Q: What does r²SCAN+D3(BJ) give for NbW₃S₇Se (P3m1) (ε_biax = +1.5% in the (0001) plane, all other strains zero)?
A: The mean nearest-neighbour distance is 2.443 angstrom, the minimum first-shell distance around S is 2.418 angstrom and the longest S–X distance (X = first-shell neighbor) is 2.458 angstrom.

Q: What does HSE06+D3 give for Rn (Fm3̄m) (remark: doubtful: two programs disagree under rVV10)?
A: The mean nearest-neighbour distance is 4.780 angstrom, the a is 6.760 angstrom and the average Rn-site bond length (12 nearest neighbors) is 4.780 angstrom.

Task: estimate the DFT (r2SCAN) result for ZnSiO3 (Pnma) (on the lattice of ZnGeO3).
Answer: mean nearest-neighbour distance 1.893 angstrom and average Si-site bond length (6 nearest neighbors) 1.872 angstrom

Q: What does DFT-PBEsol give for D03 Mn₃Si (+1% strain along the [111] axis, no transverse cell relaxation) (remark: doubtful)?
A: The mean nearest-neighbour distance is 2.413 angstrom, the minimum first-shell distance around Mn is 2.413 angstrom and the longest Mn–X distance (X = first-shell neighbor) is 2.435 angstrom.

Q: What does DFT (r2SCAN) give for CaCu₂O₃ (Pmmn) (+3% strain along the [100] axis, no transverse cell relaxation)?
A: The mean nearest-neighbour distance is 1.927 angstrom, the minimum first-shell distance around Cu is 1.851 angstrom and the longest Cu–X distance (X = first-shell neighbor) is 2.101 angstrom.

Q: What does r²SCAN+rVV10 give for TiNbSe₂Te₂ (P3m1) (using the HfNbSe₂Te₂ cell parameters)?
A: The mean nearest-neighbour distance is 2.665 angstrom and the average Ti-site bond length (6 nearest neighbors) is 2.676 angstrom.

Q: What does hybrid DFT (HSE06) give for SrMgSn₂O₆ (R3) (using the MgCdSn₂O₆ cell parameters)?
A: The mean nearest-neighbour distance is 2.064 angstrom and the average Sr-site bond length (6 nearest neighbors) is 2.488 angstrom.

Task: estimate the DFT (r2SCAN) result for La₈Cu₂Ag (C2/m) (using the La₈Au₂Ag cell parameters).
Answer: mean nearest-neighbour distance 2.991 angstrom and average Cu-site bond length (7 nearest neighbors) 3.137 angstrom

Q: What does DFT-PBEsol give for ordered In₀.₅Al₀.₅P₀.₂₅Sb₀.₇₅ (P4mm) (using the In₂Ga₂PSb₃ cell parameters)?
A: The mean nearest-neighbour distance is 2.746 angstrom and the average distance from the Al site to its first coordination shell is 2.765 angstrom.

Q: What does DFT-PBEsol give for NaOH (R3m) (remark: doubtful)?
A: The mean nearest-neighbour distance is 1.389 angstrom.

Q: What does DFT-PBEsol give for Fe₂Co₅Ni (I4/mmm) (-3% strain along the [001] axis, no transverse cell relaxation)?
A: The mean nearest-neighbour distance is 2.426 angstrom, the minimum first-shell distance around Fe is 2.426 angstrom and the longest Fe–X distance (X = first-shell neighbor) is 2.464 angstrom.

Q: What does HSE06+D3 give for Te₂PtS₆ (C2/m) (+1.5% strain along the [010] axis, no transverse cell relaxation)?
A: The mean nearest-neighbour distance is 2.432 angstrom, the minimum first-shell distance around Pt is 2.352 angstrom and the longest Pt–X distance (X = first-shell neighbor) is 2.382 angstrom.

Q: What does DFT (r2SCAN) give for In₂GaSbAs₄ (I4̄2m) (using the In₂GaAlAs₄ cell parameters)?
A: The mean nearest-neighbour distance is 2.461 angstrom and the average Sb-site bond length (4 nearest neighbors) is 2.714 angstrom.

Task: estimate the hybrid DFT (HSE06) result for Ba3SrMg2Si4O14 (Cm) (+3% uniaxial strain along [010], other dimensions held).
Answer: mean nearest-neighbour distance 1.831 angstrom, minimum first-shell distance around Ba 2.664 angstrom and longest Ba–X distance (X = first-shell neighbor) 2.989 angstrom

Task: estimate the DFT-PBEsol result for a sheet of Pb2SSe (+1.6% biaxial strain in its plane).
Answer: mean nearest-neighbour distance 2.714 angstrom, out-of-plane distance between the outermost atoms 2.762 angstrom, minimum first-shell distance around S 2.658 angstrom and longest S–X distance (X = first-shell neighbor) 3.226 angstrom

Q: What does DFT (r2SCAN) give for Nb₂V₂B₃ (C2/m) (using the Nb₂V₂C₃ cell parameters)?
A: The mean nearest-neighbour distance is 2.071 angstrom and the average B-site bond length (6 nearest neighbors) is 2.153 angstrom.